r2SCAN+rVV10 predicts that zinc blende Al0.75Sc0.25N with Be on 6.25% of the cation sites and compensating vacancies on 2.08% of the N sites (stress-free, one quasi-random Al33Sc12Be3N47 cell) has an effective coordination number of Al of 4.0, a mean bond length of Al of 1.904 Å, an effective coordination number of Sc of 3.8, a mean bond length of Sc of 2.056 Å, an effective coordination number of Be of 3.3 and a mean bond length of Be of 1.743 Å.
rev-vdW-DF2//r2SCAN+rVV10 gives the reaction OH* → O* + H* (decomposition of an adsorbed fragment; the group's H moves to a surface N atom that is three or more bonds from its site, and its O atom bonds to a surface Al atom that is two bonds from its site) at two bonded surface atoms (Al-OH and N-H) on otherwise clean AlN(11-20) (1.07 nm² cell) (remark: not checked against measurements) a reaction energy of 1.13 eV.